According to PBEsol, SrSb₂ (strontium antimonide) (space group P2₁/m, No. 11) has a shortest distance between two atoms of 2.941 Å.

At the r2SCAN level, In₂B₂As₃Sb (space group Cm, No. 8) shows a shortest distance between two atoms of 2.091 Å.

According to r2SCAN, Ba₃LaS₄ (barium lanthanum sulfide) (space group P2/c, No. 13) has a shortest distance between two atoms of 2.984 Å.

According to r2SCAN, Zr2VN2 (space group C2/m) has a shortest distance between two atoms of 1.973 Å.

At the r2SCAN level, IrIn (space group C2/m) shows a shortest distance between two atoms of 2.675 Å.

According to r2SCAN, BaCu₄P₂ (barium copper phosphide) (space group C2/m, No. 12) has a shortest distance between two atoms of 2.266 Å.

At the r2SCAN level, AgBS₂ (space group C2/c, No. 15) shows a shortest distance between two atoms of 1.922 Å.

At the HSE06 level, KFeAgF₆ (potassium iron silver fluoride) (space group C2, No. 5) shows a shortest distance between two atoms of 1.869 Å.

According to r2SCAN, intermetallic Nb₄Ru₅Ni (space group C2/m, No. 12) has a shortest distance between two atoms of 2.583 Å.

At the r2SCAN level, Sc₂CoSi₂ (scandium cobalt silicide) (space group C2/m, No. 12) shows a shortest distance between two atoms of 2.259 Å.

At the PBEsol level, Cr₂Hf₂C₃ (chromium hafnium carbide) (space group C2/m, No. 12) shows a shortest distance between two atoms of 1.930 Å.

At the HSE06 level, silver gallium telluride (space group P2₁/c, No. 14) shows a shortest distance between two atoms of 2.633 Å.

According to PBEsol, intermetallic YRhBi₂ (space group C2/m, No. 12) has a shortest distance between two atoms of 2.759 Å.

At the r2SCAN level, In₃Ga₂As₅ (indium gallium arsenide) (space group C2, No. 5) shows a shortest distance between two atoms of 2.458 Å.

At the HSE06 level, Li₃Tl₂Br₅ (lithium thallium bromide) (space group C2/m, No. 12) shows a shortest distance between two atoms of 2.511 Å.

At the r2SCAN level, InGa2AlSe6 (space group C2/c) shows a shortest distance between two atoms of 2.380 Å.

According to r2SCAN, In₅N₂P₃ (space group Cm, No. 8) has a shortest distance between two atoms of 2.178 Å.

According to HSE06, PbCd₂SeTe₂ (space group Cm, No. 8) has a shortest distance between two atoms of 2.626 Å.

According to HSE06, Sc2GaAlN4 (space group C2/m) has a shortest distance between two atoms of 2.092 Å.

At the r2SCAN level, intermetallic Sc₂AgGa₂ (space group C2/m, No. 12) shows a shortest distance between two atoms of 2.464 Å.

At the HSE06 level, FrSeO2F (space group P21/m) shows a shortest distance between two atoms of 1.632 Å.

At the r2SCAN level, ScInGa₂N₄ (scandium indium gallium nitride) (space group C2/m, No. 12) shows a shortest distance between two atoms of 2.130 Å.

According to PBEsol, GdBiO4 (space group P21/c) has a shortest distance between two atoms of 2.073 Å.

According to PBEsol, Bi₃SbSe₆ (space group P2₁/m, No. 11) has a shortest distance between two atoms of 2.667 Å.

According to r2SCAN, intermetallic IrCo₂Cu₂Al₅ (space group C2/m, No. 12) has a shortest distance between two atoms of 2.389 Å.

At the r2SCAN level, the intermetallic CrRh(100) surface (space group Cmmm, No. 65) (5.7 Å slab) (remark: doubtful) shows a shortest distance between two atoms of 2.067 Å.

At the r2SCAN level, Zn2Ga2Al3 (space group C2/m) shows a shortest distance between two atoms of 2.736 Å.

At the r2SCAN level, Ni3Bi2Te2 (space group C2/m) shows a shortest distance between two atoms of 2.557 Å.

At the PBEsol level, Ag4SbSe4 (space group C2/m) shows a shortest distance between two atoms of 2.567 Å.

According to r2SCAN, TiTa₂Ge₃Si₃ (space group C2, No. 5) has a shortest distance between two atoms of 2.595 Å.

According to r2SCAN, intermetallic Au₅In (space group P2/m, No. 10) has a shortest distance between two atoms of 2.898 Å.

According to PBEsol, intermetallic La₅Ga₂ (space group C2/c, No. 15) has a shortest distance between two atoms of 3.085 Å.